gaseous Co(EtCp)(OH), name: (ethylcyclopentadienyl)(hydroxo)cobalt by G0W0@ωB97X-D3(BJ)//ωB97X-D3(BJ) (remark: not checked against measurements) -> BE of occupied level 37 (levels counted from the highest, degeneracies grouped) 28.9 eV